Computed values

When IrCu₁₁ (C2/m, no. 12) is calculated with PBEsol, the elastic Debye temperature is 352.0 K. We ran PBEsol on In5BAs6 (Pm) and found that its elastic Debye temperature is 193.4 K.